LDA predicts that KNa2Au3AsP (space group No. 160) (remark: doubtful: it includes the strain energy of another functional's geometry) has an energy relative to the composition-weighted average of KNa2Au3As2 and KNa2Au3P2 in their R-3m forms of 0.426 meV atom⁻¹.